## gas-phase reaction Sn(NEt2)2 → Sn(NEt2) + NEt2
a collision-limit estimate on CCSD(T)//PBE0-D3(BJ) results
remark: not checked against measurements
upper-limit estimate of log10(k∞ / s⁻¹) at T = 200 °C: -7.2
upper-limit estimate of log10(k∞ / s⁻¹) at T = 300 °C: -2.4
upper-limit estimate of log10(k∞ / s⁻¹) at T = 400 °C: 0.9

## gas-phase reaction Li(dmae) → Li + dmae, dmae: 2-dimethylaminoethoxo
a collision-limit estimate on ωB97M-V//PBE0-D3(BJ) results
remark: not checked against measurements
upper-limit estimate of log10(k∞ / s⁻¹) at T = 200 °C: -28.7
upper-limit estimate of log10(k∞ / s⁻¹) at T = 300 °C: -20.7
upper-limit estimate of log10(k∞ / s⁻¹) at T = 400 °C: -15.1

## gas-phase reaction Hf(MeCp)Cl3 → Hf(MeCp)Cl2 + Cl
a collision-limit estimate on ωB97M-V//PBE0-D3(BJ) results
remark: not checked against measurements
upper-limit estimate of log10(k∞ / s⁻¹) at T = 200 °C: -36.9
upper-limit estimate of log10(k∞ / s⁻¹) at T = 300 °C: -27.5
upper-limit estimate of log10(k∞ / s⁻¹) at T = 400 °C: -20.9

## gas-phase reaction ZrCl3(OAc) → ZrCl3 + OAc
a collision-limit estimate on ωB97M(2)//PBE0-D3(BJ) results
remark: not checked against measurements
upper-limit estimate of log10(k∞ / s⁻¹) at T = 200 °C: -38.3
upper-limit estimate of log10(k∞ / s⁻¹) at T = 300 °C: -28.3
upper-limit estimate of log10(k∞ / s⁻¹) at T = 400 °C: -21.3

## gas-phase reaction GeEt → Ge + Et
a collision-limit estimate on PBE0-D3(BJ) results
remark: not checked against measurements
upper-limit estimate of log10(k∞ / s⁻¹) at T = 200 °C: -8.7
upper-limit estimate of log10(k∞ / s⁻¹) at T = 300 °C: -4.4
upper-limit estimate of log10(k∞ / s⁻¹) at T = 400 °C: -1.3

## gas-phase reaction YCl3(NH3) → YCl3 + NH3
a collision-limit estimate on ωB97M(2)//PBE0-D3(BJ) results
remark: not checked against measurements
upper-limit estimate of log10(k∞ / s⁻¹) at T = 200 °C: 1.0
upper-limit estimate of log10(k∞ / s⁻¹) at T = 300 °C: 3.8
upper-limit estimate of log10(k∞ / s⁻¹) at T = 400 °C: 5.8

## gas-phase reaction In(nacnac) → In + nacnac, nacnac: N,N'-dimethyl-2,4-pentanediiminato
a collision-limit estimate on CCSD(T)//PBE0-D3(BJ) results
remark: not checked against measurements; spin-orbit coupling is treated only roughly
upper-limit estimate of log10(k∞ / s⁻¹) at T = 200 °C: -18.3
upper-limit estimate of log10(k∞ / s⁻¹) at T = 300 °C: -12.1
upper-limit estimate of log10(k∞ / s⁻¹) at T = 400 °C: -7.6

## gas-phase reaction GaMe2(O2CH) → GaMe2 + O2CH
a collision-limit estimate on PBE0-D3(BJ) results
remark: not checked against measurements
upper-limit estimate of log10(k∞ / s⁻¹) at T = 200 °C: -31.9
upper-limit estimate of log10(k∞ / s⁻¹) at T = 300 °C: -23.0
upper-limit estimate of log10(k∞ / s⁻¹) at T = 400 °C: -16.7